DFT results

compound, space group, system, theory, result
Nb3Zn3N, "Fd-3m, no. 227", -, r²SCAN, minimum anti-site pair energy 3.02 eV
NaCuHfSe3, Pnma, neutral Se vacancy, r2SCAN+rVV10, vacancy-induced change in total magnetic moment 0.00 Bohr magnetons
Zn2WO4(010) surface, "C2/c, no. 15", -, r²SCAN, ionisation energy 6.07 eV
SbTeS5, "P1, no. 1", -, r2SCAN+rVV10, shear modulus G 5 GPa; E-modulus 14 GPa
La3Pd2Al9, "Immm, no. 71", -, r²SCAN, net magnetic moment μ 0.00 μB/atom
cubic Cs3AlF6, Fm-3m, -, r2SCAN+rVV10, incompressibility 42 GPa
BiScO4, "C2/c, no. 15", -, HSE, computed Eg^dir 2.60 eV; calculated density 7.36 g/cm3; formation energy with respect to competing phases 113 meV/atom
Y2Ni2In(201) surface, "P4/mbm, no. 127", spin-unpolarized, r²SCAN, vacuum work function 3.53 eV